Calculated properties

When tricarbonyl(trimethylenemethane)ruthenium adsorbed on a full inhibitor layer of octylphosphonic acid (bound by OctPO3H2 + OH* → PC8H18O3* + H2O; 0.7 per nm²) on SiOCH, modeled as methylated amorphous SiO₂ with 2.8 Si-CH₃ and 1.4 OH per nm² (1.45 nm² cell) is calculated with rev-vdW-DF2//r²SCAN+rVV10 (remark: not checked against measurements; one patch of a glass that a learned potential made; the slab may have a lower form), the molecular ΔE_ads (negative for binding) is -0.57 eV.